Calculated properties

Q: What does GGA-PBEsol give for HfTaCoSi2 in I-4m2?
A: The magnetization M is 0.3 μB per atom.

Q: What does SevenNet-l3i5 (machine-learned potential) give for Al5N3O3 in Pmm2?
A: The bulk modulus B is 130 GPa.

Task: estimate the r2SCAN+D3(BJ) result for C10H24Cu2N4O8 in P-1 (external pressure of 8 GPa) (remark: not the ground state).
Answer: a 5.601 angstrom, c 7.550 angstrom, mass density 2.345 g/cm³, mean nearest-neighbour distance 1.174 angstrom, minimum first-shell distance around O 1.223 angstrom and d_max from O to its first coordination shell 1.409 angstrom

Q: What does r²SCAN give for CsRb2ReO4 in I-42m?
A: The relative energy vs. I-4 ordering is -9.487 meV atom⁻¹.